Calculated properties

When an O atom (bonded to 2 In, 1 Ga and 1 Zn at 1.98 to 2.26 Å) in amorphous InGaZnO₄ quenched at 3 K/ps (quenched, defect-free, sample ID 4) is calculated with r2SCAN with semicore states (remark: such values missed their lab check; a learned potential made the glass), the nuclear quadrupole coupling constant C_Q of ¹⁷O is 2.77 MHz.